Computed values

Task: estimate the r²SCAN result for RbRuP [P4/nmm, no. 129].
Answer: ρ(300 K) for 8 nm × 8 nm wire from r2SCAN 49.6 μΩ cm

Q: What does r²SCAN give for TlAg<sub>2</sub>RhF<sub>6</sub> [R3, no. 146]?
A: The E<sub>f</sub> is -1.6 eV atom⁻¹.